r2SCAN+rVV10 gives bis(ethylcyclopentadienyl)ruthenium adsorbed on Cu2O(100) with bridging OH at an areal density of 5.6/nm², standing in for copper's native oxide (1.43 nm² cell) a shortest hydrogen–copper distance, from the molecule to the surface of 2.47 Å and a q_Bader of the adsorbed molecule of 0.00 e.